With PBEsol, we obtain for YCoIn5 in P4/mmm a formation energy of -0.31 eV/atom.